Within PBEsol ΔSCF on HSE06 geometries, a Si atom (bonded to 1 F at 1.58 Å and 3 O at 1.60 to 1.62 Å; bonded to the added F; 3.8 Å into the amorphous SiO2 from the interface) at an O dangling bond (backed by one Si) with F in place of the O (charge 0; 5.4 Å into the amorphous SiO2 from the interface) in a stack of (001)Si/SiO2 structure (model no. 3) (remark: atoms' shifts narrowly missed their lab check; one small model of the interface; the frozen core made Si's shifts 12% too large in test molecules; includes this model's interface dipole) is found to have a core-level Si 2p binding-energy shift (relative to the mean line inside the Si without the defect) of 4.11 eV, an initial-state part of the Si 2p shift (relative to the mean line inside the Si without the defect) of 1.58 eV and a final-state (screening) part of the Si 2p shift (relative to the mean line inside the Si without the defect) of 2.53 eV.